Computed values

When BeZnS₂ in I4̄2d is calculated with GGA-PBEsol, the mean atomic volume is 16.5 A^3/atom.
When Mg₂CdO₃ in P3̄m1 (pressurized to 2 GPa) is calculated with r2SCAN+rVV10, the mean atomic volume is 10.3 A^3/atom.
When ScGaN2 in Cm (+2% uniaxial strain along [010]) is calculated with PET-OMAD-S (machine-learned potential), the mean atomic volume is 12.4 A^3/atom.
When BaLaPd₂P₂ in C2/m is calculated with GGA-PBEsol, the mean atomic volume is 21.9 A^3/atom.